Computed values

| formula | space group | case | theory | result |
|---|---|---|---|---|
| Ga5AlP6 | P3m1 | +0.5% biaxial strain in the (0001) plane | GFN1-xTB (tight binding) | E_strained − E_unstrained 0.545 meV atom⁻¹; mean in-plane normal stress in the tension-positive convention 0.764 GPa |
| Ta3V | No. 10 | +1.6% biaxial strain in the (001) plane | PET-OMAD-S (machine-learned potential) | E_strained − E_unstrained 3.289 meV atom⁻¹; mean in-plane normal stress in the tension-positive convention 2.048 GPa |
| TiWO5 | No. 31 | -0.8% biaxial strain in the (001) plane | r²SCAN+D3(BJ) | calculated Eg (direct) 2.029 eV |
| SnHfSiO6 | P2 | - | PBEsol | electron effective mass m* 0.82 m_0 |